DFT results

[LDA] CaMn2NAs (space group Cmcm), neutral Ca interstitial, 30-atom cell: total magnetic moment per cell = 0.009 μ_B, largest local spin magnetic moment μ_spin = 2.932 μ_B
[r2SCAN+rVV10] SnS2 (space group R-3m), substitutional Ag impurity at the Sn site (Ag_Sn) (site 1 of 2), 1 in 12 (remark: doubtful: the moment doesn't fit the electron count, so bands are partly filled on this k-mesh): total magnetic moment per cell = 0.778 μ_B, largest local spin magnetic moment μ_spin = 0.139 μ_B
[mBEEF] Li7AuN2 (space group Cmmm), substitutional C impurity at the N site (C_N), 1 in 12: total magnetic moment per cell = 1 μ_B, largest local spin magnetic moment μ_spin = 0.420 μ_B
[r²SCAN] LiBC4N4 (space group P-43m), Ge substituting for B, 1 in 4: total magnetic moment per cell = 1 μ_B, largest local spin magnetic moment μ_spin = 0.044 μ_B
[r2SCAN+rVV10] NiBiAsO5 (space group P-1), Ag substituting for Ni, 1 in 4: total magnetic moment per cell = 7 μ_B, largest local spin magnetic moment μ_spin = 1.702 μ_B
[rVV10] CdI2-type SnSe2, substitutional Co impurity at the Sn site (Co_Sn), 1 in 9 (remark: doubtful): total magnetic moment per cell = 0.337 μ_B, largest local spin magnetic moment μ_spin = 0.021 μ_B
[HLE16] Na2LiScCl6 (space group R3, no. 146), neutral Sc antisite on the Na site (site 2 of 2), 40 atoms per supercell: total magnetic moment per cell = 1.993 μ_B, largest local spin magnetic moment μ_spin = 0.632 μ_B
[mBJ] SiO2 (space group C2/m), Li substituting for Si (site 1 of 2), 1 in 12: total magnetic moment per cell = 1 μ_B, largest local spin magnetic moment μ_spin = 0.456 μ_B
[r2SCAN+rVV10] V2NbMoTe8 (space group Pmm2), neutral vanadium monovacancy (v_V) (site 2 of 2), 24-atom cell (remark: doubtful): total magnetic moment per cell = 1.776 μ_B
[PBEsol] NaCr5Se8 (space group C2/m), neutral Se monovacancy (V_Se) (site 1 of 4), 28-atom cell (remark: doubtful: it relaxed to a cell whose proportions differ from the given one's by over 8%): total magnetic moment per cell = 31.98 μ_B, largest local spin magnetic moment μ_spin = 3.206 μ_B
[PBEsol] wolframite-type MgWO4 (space group P2/c), Y substituting for W, 1 in 8: total magnetic moment per cell = 3 μ_B, largest local spin magnetic moment μ_spin = 0.632 μ_B
[r²SCAN] Sb4Se3Te3, Si substituting for Sb (site 2 of 4) in a sheet, 1 in 8: total magnetic moment per cell = 1 μ_B, largest local spin magnetic moment μ_spin = 0.167 μ_B